{"formula": "CuInSn", "sg": "F-43m", "xc": "DFT (r2SCAN)", "plasma energy [eV]": 7.6, "root mean square Fermi speed [×10⁶ m/s]": 1.18, "states of both spins at Fermi level [per eV per atom]": 0.34, "electron phonon coupling lambda": 0.41, "transport electron phonon coupling": 0.40, "phonon energy below which half of the transport coupling lies [meV]": 12}
{"formula": "HgBeS2", "sg": "Pna2_1", "xc": "DFT (r2SCAN)", "rms displacement along one axis at 0 K (Hg) [Å]": 0.042, "rms displacement along one axis at 0 K (Be) [Å]": 0.069, "rms displacement along one axis at 0 K (S) [Å]": 0.049}
{"formula": "SrBiO2F", "sg": "P2_1/m", "case": "at 300 K", "xc": "DFT (r2SCAN)", "frequency below which heat is carried in 100 nm grains (50%) [cm-1]": 54, "frequency below which heat is carried in 100 nm grains (90%) [cm-1]": 334}
{"formula": "BaFeSi4O10", "sg": "P4/ncc", "xc": "r2SCAN+U", "remark": "without LO-TO splitting", "highest zone-center phonon frequency [cm-1]": 1283}